Computed values

We ran BEEF-vdW on a (101)-oriented surface of Au4Lu (I4/m) (10.5 Å thick film) (remark: doubtful: it includes the strain energy of another functional's geometry) and found that its surface formation energy is 1.10 J/m^2. We ran r²SCAN on a (100)-oriented surface of MnBaAs2O8 (C2/m) (8.1 Å thick film) (remark: not the ground state) and found that its surface formation energy is 1.39 J/m^2. We ran rSCAN on a (010)-oriented surface of Li3SbO4 (P2/c) (12.2 Å thick film) (remark: doubtful: it includes the strain energy of another functional's geometry) and found that its surface formation energy is 2.17 J/m^2. We ran HSE06 on a (010)-oriented surface of HgCd5O6 (C2/m) (10.0 Å thick film) (remark: doubtful: it includes the strain energy of another functional's geometry) and found that its surface formation energy is 1.36 J/m^2. When the (10-10) surface of Nb6C5N (P-31m) (13.8 Å film) is calculated with GGA-PBEsol, the surface formation energy is 3.71 J/m^2. When a (110)-oriented surface of In4La5Sr (P4/mmm) (11.0 Å thick film) is calculated with HSE06 (remark: doubtful: it includes the strain energy of another functional's geometry), the surface formation energy is 0.73 J/m^2. We ran LDA on a (11-20)-oriented surface of Zn2Au2YMg (P-3m1) (6.7 Å thick film) (remark: doubtful: it includes the strain energy of another functional's geometry) and found that its surface formation energy is 1.71 J/m^2. When a (11-20)-oriented surface of YSiO (R-3m) (3.8 Å thick film) is calculated with r²SCAN, the surface formation energy is 1.29 J/m^2. We ran TM on a (110)-oriented surface of PtSi2 (Pnnm) (12.3 Å thick film) (remark: doubtful: it includes the strain energy of another functional's geometry) and found that its surface formation energy is 1.42 J/m^2. We ran optPBE-vdW on a (010)-oriented surface of AlBa2SiP (P2_1/m) (17.3 Å thick film) (remark: doubtful: it includes the strain energy of another functional's geometry) and found that its surface formation energy is 0.80 J/m^2. When the (100) surface of ZrAu (P4/nmm) (12.3 Å film) is calculated with HSE06 (remark: doubtful: it includes the strain energy of another functional's geometry), the surface formation energy is 1.92 J/m^2. We ran GGA-PBEsol on a (001)-oriented surface of InRhLa4 (C2/c) (8.4 Å thick film) and found that its surface formation energy is 0.96 J/m^2. We ran GGA-PBEsol on a (11-20)-oriented surface of TlYSeTe (P-6m2) (8.4 Å thick film) and found that its surface formation energy is 0.52 J/m^2. We ran HSE06 on the (100) surface of CoGe (Pnma) (10.7 Å film) (remark: doubtful: it includes the strain energy of another functional's geometry) and found that its surface formation energy is 0.24 J/m^2. When the (001) surface of Zr2TaGe6 (C222) (6.9 Å film) is calculated with GGA-PBEsol, the surface formation energy is 1.70 J/m^2. We ran HISS+SOC on a (100)-oriented surface of InAgAu (I4mm) (10.7 Å thick film) (remark: doubtful: it includes the strain energy of another functional's geometry) and found that its surface formation energy is 0.82 J/m^2. When the (11-20) surface of CdS (R3m) (6.2 Å film) is calculated with r2SCAN+D3(BJ)-ATM, the surface formation energy is 0.57 J/m^2. We ran r²SCAN on a (101)-oriented surface of Tl2SeI4 (I4/mmm) (11.7 Å thick film) and found that its surface formation energy is 0.07 J/m^2. When a (110)-oriented surface of AuMgSb (F-43m) (13.7 Å thick film) is calculated with GGA-PBEsol, the surface formation energy is 0.71 J/m^2. We ran SCAN+rVV10 on the (10-10) surface of V2Mo3Cr4 (P-3m1) (14.5 Å film) (remark: doubtful: it includes the strain energy of another functional's geometry) and found that its surface formation energy is 3.61 J/m^2. When a (11-20)-oriented surface of Al2Ga3P2Sb3 (R3m) (8.3 Å thick film) is calculated with r2SCAN+SOC (remark: doubtful: it includes the strain energy of another functional's geometry), the surface formation energy is 0.57 J/m^2. When a (100)-oriented surface of Y2LaMg5 (I4/mmm) (10.6 Å thick film) is calculated with HSE06 (remark: doubtful: it includes the strain energy of another functional's geometry), the surface formation energy is 0.98 J/m^2. We ran r²SCAN on a (001)-oriented surface of MoRb2O2S2 (C2/c) (8.4 Å thick film) and found that its surface formation energy is 0.16 J/m^2. We ran HISS on a (100)-oriented surface of NiRu4Si5 (C2/m) (5.9 Å thick film) (remark: doubtful: it includes the strain energy of another functional's geometry) and found that its surface formation energy is 1.96 J/m^2. When the (010) surface of Al4PAsSb2 (Cm) (6.2 Å film) is calculated with HSE06, the surface formation energy is 0.74 J/m^2. We ran EAM (force field) on a (11-20)-oriented surface of Ni4PdCo2 (R-3m) (3.8 Å thick film) and found that its surface formation energy is 2.02 J/m^2. We ran optB88-vdW on the (100) surface of Pb3Sn2S4Se (I4mm) (8.3 Å film) (remark: doubtful: it includes the strain energy of another functional's geometry) and found that its surface formation energy is 0.37 J/m^2. When the (11-20) surface of Ag2Al7 (P-31m) (10.2 Å film) is calculated with LDA (remark: doubtful: it includes the strain energy of another functional's geometry), the surface formation energy is 1.07 J/m^2. We ran HSE06 on a (0001)-oriented surface of PtRh3 (P6_3/mmc) (6.6 Å thick film) (remark: doubtful: it includes the strain energy of another functional's geometry) and found that its surface formation energy is 1.90 J/m^2. When a (10-10)-oriented surface of Ru5W (P-62m) (16.3 Å thick film) is calculated with HSE12s (remark: doubtful: it includes the strain energy of another functional's geometry), the surface formation energy is 3.59 J/m^2. We ran PET-OMAD-S (machine-learned potential) on a (101)-oriented surface of Al2Ir3Mo (P4/mmm) (13.8 Å thick film) and found that its surface formation energy is 2.76 J/m^2. We ran HSE03 on a (110)-oriented surface of Sn3InSe4 (P4/mmm) (14.8 Å thick film) (remark: doubtful: it includes the strain energy of another functional's geometry) and found that its surface formation energy is 0.18 J/m^2.